DFT results

Calculations on the aqueous cleavage of the W-N bond of WO2(OH)-NHWO2OH (a cluster model of the oxidised surface of a nitride of W) by HCl (3 further explicit waters, etchant at 1 mol/L, its parts already together, a path on which the metal first binds the new group) with ωB97M-V/SMD//B3LYP-D4 (remark: this method missed its lab check; includes the metal's uptake of water; the metal may hold too few waters; forms with a further bridge, which can be much lower, were left out) yield an electronic energy of the reactant complex relative to the separated reactants of -127.8 kJ/mol, an electronic energy of the first transition state relative to the separated reactants (W-Cl forms) of -110.1 kJ/mol, an electronic energy of the intermediate relative to the separated reactants (with the bond whole and a new group other than water on the metal) of -139.1 kJ/mol, an electronic energy of the second transition state relative to the separated reactants (W-N breaks) of -107.9 kJ/mol and an electronic energy of the product complex relative to the separated reactants of -182.2 kJ/mol.